Computed values

r²SCAN run on Cs3Ag3P2 in R-3m, neutral Cs interstitial, 32-atom cell, from the pure elements (remark: doubtful) finished: formation energy = 2.48 eV
GGA-PBEsol run on CuNiYZn in R3m, rhombohedral, neutral Y(Cu), 32-atom simulation cell, with respect to the elemental phases finished: formation energy = 1.12 eV
r²SCAN run on AuSbSn₃ in P1, triclinic, neutral Snᵢ, 30-atom simulation cell, with respect to the elemental phases (remark: doubtful: it includes the strain energy of another functional's geometry) finished: formation energy = 1.68 eV
PBEsol+D3(BJ) run on Bi₃SSbTe₅ in Cm, monoclinic, neutral V(Te) (site 3 of 5), 30-atom simulation cell, with respect to the elemental phases (remark: doubtful: it includes the strain energy of another functional's geometry) finished: formation energy = 2.08 eV
r²SCAN run on BiFe₂O₆Sc in Amm2, orthorhombic, neutral Sc(Fe), 30-atom simulation cell, with respect to the elemental phases (remark: not the ground state) finished: formation energy = -5.15 eV
SevenNet-l3i5 (machine-learned potential) run on Hf₂Pt₂Se₅Te₃ in Pm, monoclinic, neutral Fᵢ, 24-atom simulation cell, with respect to the elemental phases (remark: doubtful: it includes the strain energy of another functional's geometry) finished: formation energy = -2.18 eV
r²SCAN run on K₂NbO₆Ru in Fm3̄m, cubic, neutral V(Ru), 40-atom simulation cell, with respect to the elemental phases finished: formation energy = 9.64 eV
GGA-PBEsol run on C₃V₄ in Cmmm, orthorhombic, neutral Vac(C) (site 2 of 2), supercell of 28 atoms, under vanadium-rich conditions finished: formation energy = -0.62 eV
PET-MAD-S 1.6 (machine-learned potential) run on C₂Ge₅Si₅ in P1, triclinic, neutral V(C) (next to 1 Ge and 3 Si), 24-atom simulation cell, with respect to the elemental phases (remark: doubtful: a label or description may not fit the structure that was computed) finished: formation energy = -0.33 eV
r2SCAN+rVV10 run on W2TiMoSe8 in Pmm2, neutral Se interstitial, 24-atom cell, from the pure elements (remark: doubtful: the cells may differ in a second way, such as a distortion that only some of them made, so their differences needn't come from the stated change) finished: formation energy = 2.77 eV
PET-OMat-S (machine-learned potential) run on Ca2MgAu3Al4 in P-4m2, neutral H interstitial, 30-atom cell, from the pure elements finished: formation energy = -0.07 eV
r2SCAN+rVV10 run on In7AlP8 in Fmm2, neutral P interstitial, 32-atom cell, from the pure elements (remark: doubtful) finished: formation energy = 3.55 eV
PET-MAD-S 1.6 (machine-learned potential) run on Au₃Ba₂GeZn₄ in P4̄m2, tetragonal, neutral V(Zn) (site 2 of 3), 30-atom simulation cell, with respect to the elemental phases finished: formation energy = 0.74 eV
PET-OMat-S (machine-learned potential) run on Sn3Ge5 in Cm, neutral Ge vacancy (site 2 of 5), 32-atom cell, Ge-rich finished: formation energy = 1.46 eV
r2SCAN+SOC run on Pt2Pd5Al in Pbam, neutral N interstitial, 32-atom cell, from the pure elements (remark: doubtful: it includes the strain energy of another functional's geometry) finished: formation energy = 1.92 eV
PET-OMat-S (machine-learned potential) run on CoMnTa₂ in P4/mmm, tetragonal, neutral V(Mn), 32-atom simulation cell, with respect to the elemental phases finished: formation energy = 1.87 eV
rVV10 run on Sn₂Te₃ in R3̄m, rhombohedral, neutral V(Te) (3-fold site), supercell of 35 atoms, under tin-rich conditions finished: formation energy = 0.38 eV
r2SCAN+rVV10 run on RhCo2Ni9 in P4/mmm, neutral Co-on-Rh antisite, 48-atom cell, from the pure elements (remark: doubtful: it includes the strain energy of another functional's geometry) finished: formation energy = 0.03 eV
HSE run on double perovskite CoLa₂O₆Pt, neutral V(La), 40-atom simulation cell, with respect to the elemental phases (remark: doubtful: it includes the strain energy of another functional's geometry) finished: formation energy = 11.21 eV
GGA-PBEsol run on Ag2HgSnS3Te in Cm, neutral Sn vacancy, 32-atom cell, from the pure elements finished: formation energy = 2.32 eV
GGA-PBEsol run on Ag₃C₆K₂N₆Na in P3̄1m, trigonal, neutral Na(Ag), 36-atom simulation cell, with respect to the elemental phases finished: formation energy = -1.25 eV
SCAN+rVV10 run on AsBi₂In₂Sr₂ in C2/m, monoclinic, neutral V(As), 28-atom simulation cell, with respect to the elemental phases (remark: doubtful: it includes the strain energy of another functional's geometry) finished: formation energy = 1.84 eV
LDA run on In3Se2S in P3m1, neutral In vacancy (site 1 of 6), 36-atom cell, from the pure elements (remark: doubtful: it includes the strain energy of another functional's geometry) finished: formation energy = 2.92 eV
r²SCAN run on KZrF5 in Immm, neutral O interstitial, 28-atom cell, from the pure elements finished: formation energy = 2.35 eV